Simulation summary

LDA gives NiI (nickel monoiodide) (space group Fm-3m, #225) a N(E) within ~0.2 eV of E_F of 0.723 states/eV per atom and a mean Fermi velocity ⟨v_F⟩ of 6.157 10⁵ m/s.